Computed values

When Sr4GaON3 in Pbca is calculated with r²SCAN, the shear modulus μ is 40.0 GPa, the elastic modulus (E) is 101 GPa, the Poisson's ratio ν is 0.26, the crystallographic density Dx is 4.98 g/cm^3, the bulk modulus under hydrostatic loading is 69.6 GPa and the universal anisotropy index A^U is 0.50. Experimentally, it has a density of 4.764 g/cm³ (orthorhombic, single crystal, 150 K, calculated from X-ray cell).
We ran r²SCAN on LaCu2Ga5 in Immm and found that its shear modulus μ is 49.1 GPa, its elastic modulus (E) is 124 GPa, its Poisson's ratio ν is 0.27, its crystallographic density Dx is 7.30 g/cm^3, its bulk modulus under hydrostatic loading is 87.3 GPa and its universal anisotropy index A^U is 0.23.
We ran r²SCAN+rVV10 on ordered EuI1.5Br0.5 in P3m1 and found that its shear modulus μ is 7.1 GPa, its elastic modulus (E) is 18.2 GPa, its Poisson's ratio ν is 0.28, its crystallographic density Dx is 5.13 g/cm^3, its bulk modulus under hydrostatic loading is 13.5 GPa and its universal anisotropy index A^U is 0.33.
We ran r²SCAN on NaBrF4 in I4/mcm and found that its shear modulus μ is 17.0 GPa, its elastic modulus (E) is 43.7 GPa, its Poisson's ratio ν is 0.29, its crystallographic density Dx is 3.50 g/cm^3, its bulk modulus under hydrostatic loading is 33.7 GPa and its universal anisotropy index A^U is 1.3.
We ran r²SCAN+rVV10 on Ba2SrSb2 in P-3m1 and found that its shear modulus μ is 12.6 GPa, its elastic modulus (E) is 33.1 GPa, its Poisson's ratio ν is 0.31, its crystallographic density Dx is 4.76 g/cm^3, its bulk modulus under hydrostatic loading is 29.5 GPa and its universal anisotropy index A^U is 1.0.
When Mg2HgZnSe4 in I-42m is calculated with r²SCAN+rVV10, the shear modulus μ is 18.2 GPa, the elastic modulus (E) is 49.3 GPa, the Poisson's ratio ν is 0.35, the crystallographic density Dx is 5.09 g/cm^3, the bulk modulus under hydrostatic loading is 54.9 GPa and the universal anisotropy index A^U is 1.1.
We ran r²SCAN on LaPtAgAl2 in P4/nmm and found that its shear modulus μ is 30.5 GPa, its elastic modulus (E) is 83.2 GPa, its Poisson's ratio ν is 0.36, its crystallographic density Dx is 8.06 g/cm^3, its bulk modulus under hydrostatic loading is 101 GPa and its universal anisotropy index A^U is 0.90.
We ran r²SCAN+rVV10 on NiGa2Se4 in P-3m1 and found that its shear modulus μ is 23.4 GPa, its elastic modulus (E) is 58.8 GPa, its Poisson's ratio ν is 0.26, its crystallographic density Dx is 5.42 g/cm^3, its bulk modulus under hydrostatic loading is 36.6 GPa and its universal anisotropy index A^U is 1.9.
We ran r²SCAN on Ca2Ru2O7 in Ima2 and found that its shear modulus μ is 88.0 GPa, its elastic modulus (E) is 223 GPa, its Poisson's ratio ν is 0.27, its crystallographic density Dx is 4.91 g/cm^3, its bulk modulus under hydrostatic loading is 156 GPa and its universal anisotropy index A^U is 0.17.
When Cr5B2P in I4/mcm is calculated with r²SCAN, the shear modulus μ is 163 GPa, the elastic modulus (E) is 375 GPa, the Poisson's ratio ν is 0.15, the crystallographic density Dx is 6.45 g/cm^3, the bulk modulus under hydrostatic loading is 179 GPa and the universal anisotropy index A^U is 0.04.
We ran r²SCAN on VNi8 in I4/mmm and found that its shear modulus μ is 105 GPa, its elastic modulus (E) is 273 GPa, its Poisson's ratio ν is 0.30, its crystallographic density Dx is 9.03 g/cm^3, its bulk modulus under hydrostatic loading is 226 GPa and its universal anisotropy index A^U is 0.89.
When Rh2PdSn4 in R-3m is calculated with r²SCAN, the shear modulus μ is 41.1 GPa, the elastic modulus (E) is 111 GPa, the Poisson's ratio ν is 0.35, the crystallographic density Dx is 9.17 g/cm^3, the bulk modulus under hydrostatic loading is 122 GPa and the universal anisotropy index A^U is 1.1.
When Sc3Ag3Sb4 in I-43d is calculated with r²SCAN, the shear modulus μ is 27.6 GPa, the elastic modulus (E) is 73.8 GPa, the Poisson's ratio ν is 0.34, the crystallographic density Dx is 6.96 g/cm^3, the bulk modulus under hydrostatic loading is 77.0 GPa and the universal anisotropy index A^U is 0.03.
We ran r²SCAN on TiRuIrAl in F-43m and found that its shear modulus μ is 149 GPa, its elastic modulus (E) is 372 GPa, its Poisson's ratio ν is 0.25, its crystallographic density Dx is 11 g/cm^3, its bulk modulus under hydrostatic loading is 246 GPa and its universal anisotropy index A^U is 0.01.
We ran r²SCAN+rVV10 on C8H12FeKN8 in C2/c and found that its shear modulus μ is 8.7 GPa, its elastic modulus (E) is 21.8 GPa, its Poisson's ratio ν is 0.25, its crystallographic density Dx is 1.58 g/cm^3, its bulk modulus under hydrostatic loading is 13.5 GPa and its universal anisotropy index A^U is 0.60.
When ScHfIrPd in F-43m is calculated with r²SCAN, the shear modulus μ is 43.4 GPa, the elastic modulus (E) is 120 GPa, the Poisson's ratio ν is 0.38, the crystallographic density Dx is 12.4 g/cm^3, the bulk modulus under hydrostatic loading is 171 GPa and the universal anisotropy index A^U is 1.1.
We ran r²SCAN on BaTiNiAs2 in I-4m2 and found that its shear modulus μ is 34.2 GPa, its elastic modulus (E) is 87.9 GPa, its Poisson's ratio ν is 0.29, its crystallographic density Dx is 6.01 g/cm^3, its bulk modulus under hydrostatic loading is 68.5 GPa and its universal anisotropy index A^U is 0.10.
We ran r²SCAN on SrCaAg in C2/m and found that its shear modulus μ is 10.0 GPa, its elastic modulus (E) is 26.1 GPa, its Poisson's ratio ν is 0.30, its crystallographic density Dx is 3.67 g/cm^3, its bulk modulus under hydrostatic loading is 21.3 GPa and its universal anisotropy index A^U is 2.1.
We ran r²SCAN on SrP2 in P21/c and found that its shear modulus μ is 27.2 GPa, its elastic modulus (E) is 67.1 GPa, its Poisson's ratio ν is 0.23, its crystallographic density Dx is 3.38 g/cm^3, its bulk modulus under hydrostatic loading is 41.6 GPa and its universal anisotropy index A^U is 0.18.
When Ba6Sn2P in P21/c is calculated with r²SCAN, the shear modulus μ is 8.8 GPa, the elastic modulus (E) is 22.4 GPa, the Poisson's ratio ν is 0.27, the crystallographic density Dx is 4.27 g/cm^3, the bulk modulus under hydrostatic loading is 16.4 GPa and the universal anisotropy index A^U is 0.57.
We ran r²SCAN on La2ThS5 in Pnma and found that its shear modulus μ is 38.4 GPa, its elastic modulus (E) is 97.8 GPa, its Poisson's ratio ν is 0.27, its crystallographic density Dx is 5.70 g/cm^3, its bulk modulus under hydrostatic loading is 70.3 GPa and its universal anisotropy index A^U is 0.13.
We ran r²SCAN on Ti2Fe2CoRhAl2 in P-4m2 and found that its shear modulus μ is 142 GPa, its elastic modulus (E) is 347 GPa, its Poisson's ratio ν is 0.22, its crystallographic density Dx is 7.03 g/cm^3, its bulk modulus under hydrostatic loading is 209 GPa and its universal anisotropy index A^U is 0.00.
We ran r²SCAN+rVV10 on Al2Se5 in C2/m and found that its shear modulus μ is 15.1 GPa, its elastic modulus (E) is 37.2 GPa, its Poisson's ratio ν is 0.23, its crystallographic density Dx is 4.27 g/cm^3, its bulk modulus under hydrostatic loading is 19.6 GPa and its universal anisotropy index A^U is 2.3.
We ran r²SCAN+rVV10 on NiPS in Pbcn and found that its shear modulus μ is 51.8 GPa, its elastic modulus (E) is 126 GPa, its Poisson's ratio ν is 0.22, its crystallographic density Dx is 4.32 g/cm^3, its bulk modulus under hydrostatic loading is 51.4 GPa and its universal anisotropy index A^U is 6.9.